tetragonal dizinc stannate (No. 91), La_{Zn}, 4c Wyckoff site, 4 O neighbors, mean distance 1.99 Å by DFT (r2SCAN) => shortest La–O bond length, q = +1 2.21 Å, La displacement from the ideal lattice site, charge state +1 0.05 Å
CdS (P63mc), Fe on Cd's site at the I2 stacking fault on (0001), charge +1 by DFT (r2SCAN) (remark: not checked against measurements) => dopant segregation energy at the site closest to the fault plane, taken from the side of the polar fault with the lower dopant energy, negative values meaning segregation is favored 0.040 eV, minimum segregation energy over sites near the planar fault, for the side of the polar fault on which the defect has the lower energy, negative if bound to the fault 0.010 eV
freestanding HfO2 membrane with (100) faces and 6 cation layers, derived from the polar oIII polymorph (Pca2_1), aluminum substituted for hafnium in the second cation layer, 2 Al and 1 oxygen vacancy per 51 Å² (1×2) cell, bare surfaces, polar axis along c by PBEsol on r2SCAN+rVV10 geometries (remark: not checked against measurements; the doped film is only metastable) => reaction energy for Al doping from corundum with monoclinic HfO2 as the by-product 0.716 eV per Al, Δ(E_vac,near − E_vac,far) on doping (faces near to and far from the dopants) -0.08 eV
the aqueous cleavage of the Ga-N bond of Ga(OH)2(H2O)-NH2 (a cluster model of GaN) by water, 3 further explicit waters, in pure water, hydrolysis by ωB97M-V/C-PCM//B3LYP-D4 (remark: this method missed its lab check; the change with temperature is unreliable; the metal has fewer neighbors than in many solids, so may react far more easily than its film; the metal may hold too few waters; ωB97M-V's barriers on metals are below measured ones) => log10 of the Eyring rate constant per bond (s⁻¹) in pure water at 80 °C 5.7, log10 of the Eyring rate constant per bond (s⁻¹) in pure water at 160 °C 5.5
amorphous InGaZnO4, O atom (bonded to 2 Ga and 1 Zn at 1.82 to 1.92 Å), defect-free, quenched sample 8 by r2SCAN with semicore states (remark: such values missed their lab check; a learned potential made the glass) => nuclear quadrupole coupling constant C_Q of ¹⁷O 4.87 MHz
Ruddlesden-Popper Sr3Ti2O7 with 1 La for Sr and 1 Al for Ti in 2 formula units, lowest arrangement found, stress-free, space group Pm, the ideal Ruddlesden-Popper cell's axes a ≤ b by DFT-PBEsol (remark: not checked against measurements) => unit-cell dimension a 3.854 Å, b lattice parameter 3.854 Å, lattice constant c 20.156 Å, V per formula unit 149.71 Å³, average cation–anion–cation bond angle between linked octahedra 178.1 °, maximum lattice angle deviation from 90° 0.1 °
orthorhombic titanium disilicide (No. 70), He_{i}, other low-energy He site, coordination shell 2 Ti + 1 Si, distance to nearest ideal Si position 1.34 Å by DFT (r2SCAN) => He Bader charge -0.15 e, QTAIM atomic basin volume of He 4.0 Å³
the reaction HI* → H* + I* on Ni/Si-terminated NiSi(010) (axes b < a < c) by rev-vdW-DF2 (remark: not checked against measurements) => reaction energy at infinite separation of the adsorbed species -1.60 eV
the gas-phase dissociative electron attachment e⁻ + IrCl2Br → IrClBr + Cl⁻ by r2SCAN-D4//ωB97X-D3(BJ) (remark: not checked against measurements) => thermochemical reaction threshold ΔE(0 K) -0.79 eV
orthorhombic Cu5As2 (No. 72), geometry optimized at the r²SCAN level, axis convention c < a < b by r2SCAN + SOC => Sharvin conductance per unit area through the (111) plane 0.535 ×10¹⁵ S/m²
SiGe (F-43m) with Sn on 1.56% of the Ge sites (3.7×10²⁰ cm⁻³), ordered alloy, periodic array of neutral dopants, at the undoped r2SCAN lattice, no spin-orbit coupling by HSE06 on r2SCAN geometries (remark: not checked against measurements) => energy separation of the L valley from the lowest conduction band minimum in the undoped crystal 0.427 eV, doping-induced shift of the L valley relative to the conduction band edge 0.002 eV
HfO2 (Pca21), vacancy of Hf, charge -1, spin 1/2, about C1 symmetry, nucleus: O with 4 Hf at 2.14 to 2.29 Å, 2.48 Å from the atom with the most spin by r2SCAN on HSE06 geometries (remark: the state is in doubt; the electron may be partly the host's own) => ¹⁷O NQCC -1.21 MHz, Voronoi spin population of the atom 0.028 electrons
an interstitial H2 molecule in amorphous In-Ga-Zn oxide (In:Ga:Zn = 5:1:6), Fermi level at the conduction band minimum, against H2 gas by DFT (r2SCAN) (remark: a learned potential made the glass; not checked against measurements) => SD of ΔEf over void-adjacent sites (q = 0, no H2 dissociation) 0.13 eV
H_i near the SiO2/Si0.75Ge0.25(001) interface, Si0.75Ge0.25 strained to Si, 8.3 Å into the Si0.75Ge0.25 from interface 1, bonded to 1 Ge + 1 Si at charge +1, bonded to 1 Si at charge -1, Fermi level at the VBM of Si0.75Ge0.25, against H2 molecules by hybrid DFT (HSE06) (remark: one site in one model; not checked against measurements) => formation energy for a defect charge of +1 1.10 eV, formation energy for a defect charge of 0 1.77 eV, formation energy for a defect charge of -1 2.02 eV
reaction Ru(cymene)(tmm)* + O* → Ru(cyclo[C(CH(CH3)2)CHCHC(CH2)CHCH])(tmm)* + OH* on Ru(0001), cymene: p-cymene, tmm: trimethylenemethane by harmonic transition-state theory on optB88-vdW//rev-vdW-DF2 (remark: the same calculation in rev-vdW-DF2 missed its lab check on barriers) => log10 of the forward rate constant in s⁻¹ at 200 °C, per site at unit coverages -1.9, log10 of the forward rate constant in s⁻¹ at 300 °C, per site at unit coverages 0.7, log10 of the forward rate constant in s⁻¹ at 400 °C, per site at unit coverages 2.5, log10 kb (s⁻¹ per site, unit coverages) at 300 °C -20.0
C96H54 model of a-C:H at 36 at% H, one Ar atom by rev-vdW-DF2 on r2SCAN+rVV10 geometries (remark: not checked against measurements; the glass is a bond-switching model) => activation energy for permeation, from the gas phase to the top of the easiest path through the glass (median of 5 cells) 2.11 eV, activation energy for diffusion, from the most stable site to the top of the easiest path through the glass (median of 5 cells) 2.10 eV
SiOCH model surface of methylated a-SiO2 (2.8 Si-CH3/nm², 1.4 OH/nm²), H2 adsorbed on a full inhibitor layer of hexamethyldisilazane (bound by SiMe3(NHSiMe3) + H* → SiC3H9* + SiC3H11N; 0.7 per nm²), surface cell area 1.45 nm², p = 10 Pa by transition-state theory on optB88-vdW//r2SCAN+rVV10 (remark: r2SCAN+rVV10 missed its lab check on layers' densities and losses; one patch of a glass that a learned potential made; the slab may have a lower form) => log10 θeq of the intact molecule at 250 °C, neglecting reactions -7.4
elementary step MoOBr3* + * → MoOBr2* + Br* on tetragonal MoSi2(112) with Si termination by harmonic transition-state theory on RPBE//rev-vdW-DF2 => decadic logarithm of the forward rate coefficient in s⁻¹ at 200 °C 8.8, decadic logarithm of the forward rate coefficient in s⁻¹ at 300 °C 9.4, decadic logarithm of the forward rate coefficient in s⁻¹ at 400 °C 9.8, log10 kb (s⁻¹ per site, unit coverages) at 300 °C 2.7
dissociative electron capture by gaseous NbOF to give NbF + O⁻ by CCSD(T)//ωB97X-D3(BJ) (remark: not checked against measurements; some of this molecule's thresholds have a large triples correction) => thermochemical reaction threshold ΔE(0 K) 6.23 eV
P-decorated Σ3 (111)[1-10] STGB of BCC W, interstitial occupancy, solute areal density of 5.75×10¹⁴ cm⁻² by DFT (r2SCAN) (remark: the solute changed the boundary's structure) => smallest distance between an phosphorus atom and any tungsten atom 2.33 Å, Bader charge of the P solute -1.05 e, expansion normal to the boundary relative to the clean boundary 0.44 Å
corundum (aluminum(III) oxide), Fe_{i}, charge 0, spin 1, about S6 symmetry, nucleus: O with 4 Al at 1.85 to 2.05 Å and 1 Fe at 2.13 Å, 2.13 Å from the atom with the most spin, mean of 6 alike by DD-PBE0 on HSE06 geometries => isotropic hyperfine interaction with the oxygen-17 nucleus -17.1 MHz, A_dip(¹⁷O) (A∥ = A_iso + 2A_dip) -3.09 MHz, Voronoi spin population of the atom 0.018 electrons
gas-phase reaction e + C2F3I → CF2CI + F⁺ + 2e, parent molecule: trifluoroiodoethylene by B2GP-PLYP-D3(BJ)//ωB97X-D3(BJ) (remark: this method's mean absolute error is over its lab check's limit) => thermochemical reaction threshold ΔE(0 K) 22.20 eV
reactant complex of the gas-phase reaction Al(CH3)3 + cyclo[NHSiH2NHSiH2] → Al(cyclo[NSiH2NHSiH2])(CH3)2 + CH4, singlet; second reactant: a molecular model of a silazane ring of two Si; surface modeled: silicon nitride by PW6B95-D3(BJ)//ωB97X-D3(BJ) (remark: not checked against measurements; a structure keeps a stray imaginary mode) => relative enthalpy at 298 K (vs. separated reactants) -85.6 kJ mol⁻¹
GaAs:C (F-43m, N_C = 8.1×10²⁰ cm⁻³, 3.7% of As sites), without spin-orbit coupling, periodic arrangement of neutral dopant atoms, undoped bulk r2SCAN cell dimensions by TASK on r2SCAN geometries (remark: the same calculation in HSE06 missed its lab check) => calculated doping-induced band gap change between the host-like band edges -0.305 eV